- an isolated pair of neutral Hf and Tl atoms, lowest electronic state found, classical scattering by the repulsive part of the potential, Hf striking Tl at rest, by laboratory energy: scalar-relativistic r²SCAN (remark: not checked against measurements) nuclear stopping cross section (at 187 eV) 542 eV Å², nuclear stopping cross section (at 562 eV) 1060 eV Å², nuclear stopping cross section (at 1873 eV) 2090 eV Å², nuclear stopping cross section (at 5620 eV) 3670 eV Å²
- atomic O adsorbed on Rh(211) precovered with 5.6 C per nm², 1.07 nm² cell: rev-vdW-DF2 (remark: the surface itself rearranges; the layer has a lower arrangement that the search missed) shortest bond from adsorbate O to surface Rh 1.99 Å
- reaction SiH2I2* → SiHI2* + H* on Si-terminated MnP-type RhSi(011) (axes b < a < c) precovered with 8.8 Cl per nm², 1.58 nm² cell: r²SCAN+rVV10//rev-vdW-DF2 (remark: not checked against measurements) reaction energy (each species adsorbed separately) -0.99 eV
- gaseous CF3CH2OCF2CHF2, name: 1,1,2,2-tetrafluoroethyl 2,2,2-trifluoroethyl ether: binary-encounter-Bethe (BEB) theory on G0W0 levels//ωB97X-D3(BJ) (remark: not checked against measurements) total electron-impact ionization cross section at 200 eV 15.1 Å², total electron-impact ionization cross section at 500 eV 9.94 Å², total electron-impact ionization cross section at 1000 eV 6.33 Å²
- aqueous etch step in which H2O cleaves the Ge-Ge bond of GeH(GeH3)2-GeH3 (cluster model of Ge) with assistance from H3PO4, 3 further explicit waters, etchant at 1 mol/L, direct path with no adduct: ωB97M-V/C-PCM//B3LYP-D4 (remark: this method missed its lab check; rough, as its top isn't a saddle; ωB97M-V's barriers for Ge and SiGe are far above those from measured etch rates) Gibbs energy barrier at 25 °C (largest rise from the reactants or any minimum reached first) 207.4 kJ/mol, log10 of the Eyring rate per bond in s⁻¹ (25 °C, 1 mol/L of etchant) -23.5
- tetragonal SrTiO3(001) in a reconstructed, hydroxylated SrO-terminated form with OH shared between two Sr and lattice OH, after adsorption of 6.6 HF nm⁻², 1.21 nm² cell: r²SCAN+rVV10 (remark: a rebuilt layer, which a real surface needn't reach; from a provisional projection) mean ICOHP of the intact back bonds to O before the modification (surface Ti bonded to 1 F of the added atoms) -4.83 eV, mean ICOHP of the intact back bonds to O after the modification (surface Ti bonded to 1 F of the added atoms) -4.97 eV
- monoclinic zirconia (space group P21/c), pair made of Cl on the O site and Sc on the Zr site (Cl_O–Sc_Zr), charge +1, spin 1/2, on the O site with 3 Zr at a mean 2.09 Å, about C1 symmetry, nucleus: Cl with 3 O at 2.40 to 2.73 Å, 1 Sc at 2.41 Å and 3 Zr at 2.54 to 3.09 Å, part of the defect, 2.4 Å from the atom with the most spin: r²SCAN on HSE06 geometries (remark: this charge is never the stable one; the sign means little, as η is near 1) quadrupole coupling eQVzz/h of ³⁵Cl -16.0 MHz
- alpha-gallium nitride, pair made of O on the N site and a vacant Ga site (O_N–Va_Ga), net spin 2 μB at charge 0 and 1 μB at charge -1: r²SCAN (remark: the spin is unsure; such values missed their lab check) emission width at 0 K (electron capture at charge 0) 0.32 eV, emission width at 0 K (hole capture at charge -1) 0.33 eV
- hydroxylated (-111) surface of monoclinic HfO2 with 2.3 terminal and 2.3 bridging OH groups per nm², O atom (in C6H15O3Ti; bonded to H and Ti, and to Hf of the surface) of the adsorbed product of the step O-Ti(OiPr)3* + H2O → O-Ti(OH)(OiPr)2* + iPrOH (earlier: Ti(OiPr)4 binds at O-H and loses OiPr as iPrOH), coverage 0.76 per nm²: PBEsol ΔSCF on r²SCAN+rVV10 geometries (remark: its lab check passed, but had no case like this; the product may have lower forms) core-level O 1s binding energy (from the vacuum level of the adsorbate-free surface, calibrated to one measured line) 537.21 eV, core-level O 1s binding-energy shift (relative to the substrate's own line) 1.86 eV
- zircon (ZrSiO4), pair made of Al on the Si site and a vacant O site (Al_Si–Va_O), charge +2, spin 1/2, about C1 symmetry, nucleus: O with 1 Si at 1.62 Å and 2 Zr at 2.14 to 2.28 Å, 2.61 Å from the atom with the most spin: HSE06 isotropic ¹⁷O hyperfine coupling a -10.6 MHz, axial ¹⁷O hyperfine coupling b (A∥ = a + 2b) -5.50 MHz, quadrupole coupling eQVzz/h of ¹⁷O 2.70 MHz, field-gradient asymmetry η 0.88, net spin on the atom (in its Voronoi cell) 0.029 electrons, net s spin on the atom (in its PAW sphere) 0.001 electrons
- CH3OH(ads) → CH3(ads) + OH(ads) on EtCp-precovered Ir(211) (1.6 (EtCp) per nm²), 1.82 nm² cell: rev-vdW-DF2 C-O distance in the transition state (breaking bond) 2.13 Å, magnitude of the transition state's imaginary frequency (rigid slab) 494 cm-1, net Bader charge on the adsorbate in the transition state -0.20 e, zero-point correction to the forward barrier -0.12 eV
- interstitial Fe solute atom in hydrogen-containing amorphous silicon nitride (SiN:H, 20% H), charge -1, Fermi level at mid-gap, mean over cells' lowest sites: r²SCAN+rVV10 on r²SCAN geometries (remark: not checked against measurements; the glass is a bond-switching model; the glass settled further in some cells) solution energy (against bulk Fe) 1.81 eV, solution energy (against a free Fe atom) -3.07 eV
- the reaction Mo(C6H6)2* → Mo(C6H6)* + C6H6* on Mo/Si-terminated tetragonal MoSi2(110): harmonic transition-state theory on r²SCAN+rVV10//rev-vdW-DF2 (remark: the same calculation in rev-vdW-DF2 missed its lab check on barriers; DFT didn't follow the whole path) log10 of the forward rate constant in s⁻¹ (200 °C) -1.3, log10 of the forward rate constant in s⁻¹ (300 °C) 1.1, log10 of the forward rate constant in s⁻¹ (400 °C) 2.7, log10 of the backward rate constant in s⁻¹ (300 °C, per site at unit coverages) -17.3, log10 of the reaction probability per collision from the gas (300 °C) -7.2
- normal Si-O bond close to the Si(001)/Si4O5N2 interface, 1.4 Å into the amorphous Si4O5N2 from interface 1, total charge 0, reaction: among the atoms of Si-O + HF, a step that breaks F-H and forms Si-F and O-H: r²SCAN+rVV10 (remark: one path at one site in one model; a more direct path may be much lower; not checked against measurements) energy of the transition state relative to the neutral site alone and HF in the gas 1.18 eV
- non-crystalline In–Ga–Zn oxide with [In]:[Ga]:[Zn] = 2:3:1, O atom (bonded to 1 In and 2 Ga; 2.72 Å from the defect) at an O vacancy holding one H (charge -1; as H on metal; the missing O was bonded to 3 In and 1 Ga; nearest metals Ga at 2.0 Å, In at 2.3 Å, In at 2.3 Å, In at 2.4 Å and Ga at 2.8 Å): r²SCAN (remark: such values missed their lab check; a learned potential made the glass; it may ionize in a larger cell; metals trap two of the electrons, and in HSE06 such forms are almost never as stable as charge +1; includes a lasting rearrangement of the glass) quadrupole coupling C_Q of ¹⁷O 5.72 MHz, field-gradient asymmetry η 0.26
- step in which adsorbed cyclo[CH2CH2CH2CH2CH] gives up H to the Al-terminated ZrAl3(110) surface of the D0_23 phase, leaving cyclo[CH2CH2CH2CHCH]*: optB88-vdW//rev-vdW-DF2 (remark: not checked against measurements) reaction energy (each species adsorbed separately) 0.00 eV
- SiO2 on 4H-SiC(11-20), C vacancy (charge +2; 2.2 Å into the 4H-SiC from the interface; nearest its centre are O at 0.3 Å, Si at 1.9 Å and Si at 1.9 Å) in a stack: PBEsol on HSE06 geometries (remark: atoms' shifts narrowly missed their lab check; one small model of the interface; atoms move off their sites) initial-state O 1s binding-energy shift caused by the defect (one atom 0.3 Å from the defect's centre) 3.09 eV, initial-state Si 2p binding-energy shift caused by the defect (mean over 2 atoms 1.9 Å from the defect's centre) 1.61 eV, initial-state Si 2p binding-energy shift caused by the defect (one atom 2.0 Å from the defect's centre) 1.56 eV, initial-state Si 2p binding-energy shift caused by the defect (one atom 2.4 Å from the defect's centre) 1.60 eV, initial-state C 1s binding-energy shift caused by the defect (mean over 3 atoms 3.0 Å from the defect's centre, the 3rd highest in value of 3 sorts there) 0.94 eV, initial-state C 1s binding-energy shift caused by the defect (mean over 2 atoms 3.0 Å from the defect's centre, the 2nd highest in value of 3 sorts there) 1.03 eV
- SnF4(001), reaction Sn(CH3COO)2* + F* + CH3COOH(g) → Sn(CH3COO)3* + HF(g) at a top Sn atom (originally bonded to 6 F), 1.65 nm² cell: RPBE//r²SCAN+rVV10 (remark: not checked against measurements) reaction energy of the ligand's uptake -0.01 eV
- non-crystalline In–Ga–Zn oxide with [In]:[Ga]:[Zn] = 5:1:6, hydroxyl's O at interstitial H (charge +1): HSE06 ΔSCF on r²SCAN geometries (remark: a learned potential made the glass; some sites aren't minima in HSE06; some sites include a lasting rearrangement of the glass) scatter (1σ) of the core-level O 1s binding-energy shift (over 30 sites) 0.40 eV
- amorphous As2Se3 network, one NO molecule, at one cell's bottleneck, centred 1.89 Å from the nearest atom of the undisturbed glass, closest contact N to As 2.17 Å: rev-vdW-DF2 on r²SCAN+rVV10 geometries (remark: not checked against measurements; a learned potential made the glass; the search can miss sites where the gas takes an electron or reacts; what the saddle joins is unconfirmed; the gas is partly an ion, which semilocal DFT favours) barrier to permeation (highest point of the easiest path through the glass, relative to the free gas) 0.38 eV, barrier to diffusion (highest point of the easiest path through the glass, relative to the lowest site) 0.80 eV
- threefold-coordinated Ga atom with one dangling bond and three N neighbours, near the interface between SiO2 and GaN(1-100), 0.7 Å into the GaN from interface 2, total charge 0, reaction: Ga• + H2O → Ga-OH + H: LC-ωPBE (remark: one path at one site in one model; the end was held apart, and is no minimum; a doubtful saddle; no saddle lies above both ends; not checked against measurements) reverse barrier 0.00 eV
- vacant Ga site near the interface of pseudomorphic Al0.5Ga0.5N on GaN(0001), 3.6 Å into the GaN from interface 1, the Ga face, (0001), of GaN against Al0.5Ga0.5N, at a site bonded to 4 N: TASK (remark: one site in one model; shallow levels aren't counted; the defect moves or rebonds away from this site) stable charge with the Fermi level at the VBM of GaN 3 e, stable charge with the Fermi level at the CBM of GaN -3 e
- HfSiO4 (hafnium silicate) (space group I41/amd), pair made of Ti on the Hf site and a vacant Si site (Ti_Hf–Va_Si), charge -3, spin 1/2, about Cs symmetry, nucleus: Hf with 8 O at 1.92 to 2.36 Å, 4.5 Å from the atom with the most spin: PBEsol on HSE06 geometries net spin on the atom (in its Voronoi cell) 0.004 electrons
- wet step in which water, helped by H3PO4, hydrolyses the Si-O bond of SiH(CH3)2-OSiH3 (silylated oxide or low-k film cluster model) in aqueous solution, 3 further explicit waters, etchant at 1 mol/L, associative path: ωB97M-V/C-PCM//B3LYP-D4 (remark: this method missed its lab check) Gibbs energy barrier at 25 °C (largest rise from the reactants or any minimum reached first) 106.5 kJ/mol, log10 of the Eyring rate per bond in s⁻¹ (25 °C, 1 mol/L of etchant) -5.9